DFT results

LDA gives AlAsSZn (R3m) an orientationally averaged effective hole mass (harmonic average) of 0.260 m0. r2SCAN predicts that Ga₂N₄SnZn (Pmm2) (remark: doubtful: the gap is so narrow that the bands may be inverted) has an orientationally averaged effective hole mass (harmonic average) of 0.821 m0. LDA gives BiLuO₄ (C2/c) an orientationally averaged effective hole mass (harmonic average) of 3.036 m0. AM05 predicts that BGa₄P₅ (I4̄) has an orientationally averaged effective hole mass (harmonic average) of 0.241 m0. PBEsol predicts that ordered Cs₀.₅Rb₀.₅CaBi (P4mm) (remark: doubtful) has an orientationally averaged effective hole mass (harmonic average) of 2.461 m0. PBEsol predicts that AlAuTe₂ (I4̄2d) (remark: doubtful: the gap is so narrow that the bands may be inverted) has an orientationally averaged effective hole mass (harmonic average) of 0.074 m0. LDA gives ordered Ge₀.₂Si₀.₈C (R3m) an orientationally averaged effective hole mass (harmonic average) of 0.527 m0. PBEsol gives ordered CsCaSb₀.₂₅P₀.₂₅As₀.₅ (I4mm) (remark: doubtful) an orientationally averaged effective hole mass (harmonic average) of 1.120 m0. PBEsol predicts that ordered Ga₀.₄Al₀.₆P₀.₄As₀.₆ (R3m) has an orientationally averaged effective hole mass (harmonic average) of 0.207 m0, a Voigt–Reuss–Hill shear modulus of 43.73 GPa, a Young's modulus (Voigt–Reuss–Hill average) of 110.2 GPa, a C11 of 142.9 GPa and a C12 of 47.35 GPa. r2SCAN predicts that Zn3HgW2O8 (P1) has an orientationally averaged effective hole mass (harmonic average) of 0.602 m0 and a Γ-point frequency of the computational cell's topmost phonon branch of 907.3 cm^-1. PBEsol+D3(BJ) gives CsRbH2Cl4 (I422) an orientationally averaged effective hole mass (harmonic average) of 1.134 m0, a Voigt–Reuss–Hill shear modulus of 7.47 GPa, a Young's modulus (Voigt–Reuss–Hill average) of 20.01 GPa, a C11 of 29.62 GPa and a C12 of 19.06 GPa. r2SCAN predicts that HfO₃Sn (P2₁/m) has an orientationally averaged effective hole mass (harmonic average) of 1.101 m0. rVV10 predicts that AsFSe₅ (P1) has an orientationally averaged effective hole mass (harmonic average) of 0.674 m0, a Voigt–Reuss–Hill shear modulus of 8.30 GPa, a Young's modulus (Voigt–Reuss–Hill average) of 21.52 GPa, a Γ-point frequency of the computational cell's topmost phonon branch of 434.2 cm^-1 and a VRH Poisson's ratio of 0.296. r2SCAN+rVV10 gives O₂SnSr (Pmmn) an orientationally averaged effective hole mass (harmonic average) of 1.560 m0. HSE06 predicts that NO₂TiY (I2₁2₁2₁) has an orientationally averaged effective hole mass (harmonic average) of 0.850 m0. r2SCAN gives Br₆Cs₂FrI₃ (C2/m) (remark: doubtful) an orientationally averaged effective hole mass (harmonic average) of 1.477 m0. MS2 predicts that GeLi₂PbS₂SeTe (Cm) has an orientationally averaged effective hole mass (harmonic average) of 0.371 m0. r2SCAN+D3(BJ)-ATM gives Ca₃F₃P (P2₁/m) (remark: doubtful) an orientationally averaged effective hole mass (harmonic average) of 0.999 m0. PBEsol gives ordered MgIn₀.₅Ga₁.₅O₄ (R3̄m) (remark: doubtful: two programs disagree under PBEsol) an orientationally averaged effective hole mass (harmonic average) of 1.511 m0. EV93 gives Ba₄Br₃I₂P (Cm) (remark: doubtful) an orientationally averaged effective hole mass (harmonic average) of 3.545 m0. r2SCAN+D3(BJ) predicts that AsBiRh₂Ti₂ (P4̄m2) has an orientationally averaged effective hole mass (harmonic average) of 0.563 m0. r2SCAN predicts that H₃Li₃P₂ (Pm) has an orientationally averaged effective hole mass (harmonic average) of 0.694 m0. r2SCAN gives ordered LiAl₀.₅Ga₀.₅I₄ (C2) (remark: doubtful) an orientationally averaged effective hole mass (harmonic average) of 1.434 m0. OFR2 gives Pt₃S₈Sn (C2/m) (remark: doubtful) an orientationally averaged effective hole mass (harmonic average) of 1.431 m0. r2SCAN gives Cs4H4TeSSe2 (Cm) an orientationally averaged effective hole mass (harmonic average) of 1.079 m0, a Voigt–Reuss–Hill shear modulus of 3.71 GPa, a Young's modulus (Voigt–Reuss–Hill average) of 9.82 GPa, a Γ-point frequency of the computational cell's topmost phonon branch of 2651 cm^-1, a VRH Poisson's ratio of 0.325 and a longitudinal acoustic velocity (polycrystalline average) of 2.065 km s⁻¹. HSE06 predicts that Br₅NiTl₂ (I4mm) (remark: doubtful) has an orientationally averaged effective hole mass (harmonic average) of 0.651 m0. LDA gives Ag₂H₆LiRh (Fm3̄m) an orientationally averaged effective hole mass (harmonic average) of 0.952 m0, a Voigt–Reuss–Hill shear modulus of 12.27 GPa, a Young's modulus (Voigt–Reuss–Hill average) of 35.20 GPa, a C11 of 122.0 GPa, a C12 of 73.83 GPa and a C44 of 7.53 GPa. r2SCAN+D3(BJ) gives Al₂O₆TiZn (R3) an orientationally averaged effective hole mass (harmonic average) of 1.559 m0 and a Γ-point frequency of the computational cell's topmost phonon branch of 730.5 cm^-1. PBEsol+D3(BJ) predicts that Cs₂PbSSe₃Zn₂ (Cm) has an orientationally averaged effective hole mass (harmonic average) of 1.033 m0. HLE16 gives Be₄OS₃ (Amm2) an orientationally averaged effective hole mass (harmonic average) of 0.651 m0. PBEsol predicts that I₃Li₂Tl (P4̄m2) has an orientationally averaged effective hole mass (harmonic average) of 0.825 m0, a Voigt–Reuss–Hill shear modulus of 5.95 GPa, a Young's modulus (Voigt–Reuss–Hill average) of 16.10 GPa, a C11 of 31.02 GPa and a C12 of 9.56 GPa. r2SCAN+rVV10 predicts that Ba₅P₂Sb₂ (Cc) has an orientationally averaged effective hole mass (harmonic average) of 0.651 m0 and a mixing energy relative to Ba₅P₄ and Ba₅Sb₄ in the Cmce structure of 31.23 meV per atom.